Simulation summary

## Ruddlesden-Popper Sr5Ti4O13 with 1 Sr replaced by Pb per 2 formula units, stress-free, space group P1
r²SCAN+rVV10 results
remark: not checked against measurements
average distance from Sr to its bonded neighbors: 2.720 Å
shortest nearest-neighbour bond length at Sr sites: 2.491 Å
Sr-site ECoN: 10.8
maximum deviation of strontium from its ideal crystallographic position: 0.05 Å
average distance from Pb to its bonded neighbors: 2.605 Å
shortest nearest-neighbour bond length at Pb sites: 2.444 Å

## SrTiO3/CaTiO3 superlattice (perovskite structure, (110) orientation), 2 and 2 cation planes in turn, stress-free, space group P-1
r²SCAN+rVV10 results
remark: not checked against measurements
average distance from Sr to its bonded neighbors: 2.668 Å
shortest nearest-neighbour bond length at Sr sites: 2.476 Å
Sr-site ECoN: 10.2
maximum deviation of strontium from its ideal crystallographic position: 0.08 Å
average distance from Ca to its bonded neighbors: 2.535 Å
shortest nearest-neighbour bond length at Ca sites: 2.362 Å